First-principles data

bare Au(100) following bromine adsorption, 3.0 × 10¹⁴ cm⁻² Br added, 1.34 nm² surface cell
functional: r2SCAN+rVV10
remark: from a provisional projection
mean ICOHP per Br-Au bond, added Br with 2 Au neighbors: -1.54 eV
mean ICOBI per Br–Au bond, added Br with 2 Au neighbours: 0.27